Calculations on the (010) face of LaPTe (space group Pnma) (4.0 Å thick) with optPBE-vdW yield an ionisation energy of 5.33 eV.
Calculations on the (10$\bar{1}$0) face of MgPb$_3$S$_4$ (space group R$\bar{3}$m) (3.5 Å thick) with r²SCAN yield an ionisation energy of 4.49 eV.
Calculations on the (001) face of CoPSe (space group Pbca) (16.6 Å thick) with HLE16 yield an ionisation energy of 6.20 eV.
With HSEsol, we obtain for the (100) face of Pb$_4$SnTe$_5$ (space group I4/mmm) (9.1 Å thick) an ionisation energy of 4.84 eV.
With HSE06, we obtain for the (110) face of CsO (space group Cmce) (10.6 Å thick) an ionisation energy of 2.67 eV.
With PBEsol, we obtain for the (001) face of scheelite LuPO$_4$ (11.0 Å thick) an ionisation energy of 7.30 eV.
Calculations on the (110) face of Mg$_2$Nb$_2$O$_7$ (space group C2/m) (10.4 Å thick) with LDA yield an ionisation energy of 7.41 eV.
With HISS, we obtain for a nanosheet of HfZrS$_2$Te$_2$ (space group Cm) (2-layer slab) an ionisation energy of 5.53 eV.
Calculations on a nanosheet of MgGeO$_3$ (space group P2$_1$/m) (2-layer slab) with rev-vdW-DF2 yield an ionisation energy of 8.16 eV.
Calculations on a sheet of ZrS2Br2 with HISS yield an ionisation energy of 7.20 eV.
With r²SCAN+D3(BJ), we obtain for a nanosheet of HgBr$_2$ (space group P$\bar{3}$m1) (layer count 1) an ionisation energy of 7.27 eV.
Calculations on the (010) face of SrAu$_2$SnS$_4$ (space group I222) (11.4 Å thick) with PBEsol+D3 yield an ionisation energy of 5.34 eV.
Calculations on the (001) face of MgPb$_2$S$_3$ (space group Immm) (12.2 Å thick) with PBEsol yield an ionisation energy of 4.60 eV.
With PBEsol, we obtain for the (100) surface of AgHg2BSe4 (space group I-4) (8.6 Å film) an ionisation energy of 4.91 eV.
With HSE06, we obtain for the (11$\bar{2}$0) face of CsSrBr$_3$ (space group R$\bar{3}$) (8.1 Å thick) an ionisation energy of 7.34 eV.
Calculations on a nanosheet of ZrS$_2$IBr (space group P$\bar{1}$) (layer count 1) with r²SCAN+D3(BJ) yield an ionisation energy of 6.36 eV.